formula  symmetry  theory  result
Sc₂AuSe  R-3m, no. 166  r2SCAN  resistivity times mean free path along worst axis 20.2 ×10⁻¹⁶ Ω m²
Mg₂ZnIn  P4/mmm, no. 123  r2SCAN  unscreened plasma energy of free electrons 9.57 eV; least unscreened plasma energy over polarisations 9.34 eV; lowest plasmon 11.57 eV; plasmonic quality −ε1/ε2 at 633 nm 0.90; sunlight absorbed by an opaque piece 14 %; daylight through a 10 nm film 15 %
C₁₆H₂₀Cl₂FeMnN₆O₂  P-1, no. 2  r2SCAN+rVV10  mean Bader charge (Mn) 1.51 e; mean Bader charge (Fe) 0.81 e; mean Bader charge (C) 0.22 e; mean Bader charge (O) -1.26 e; mean Bader charge (N) -1.00 e; mean Bader charge (H) 0.21 e
RbRh(SO₄)₂  C2/m, no. 12  r2SCAN  energy above hull 0.0 meV/atom; cohesive energy 4.39 eV/atom; density 3.72 g/cm³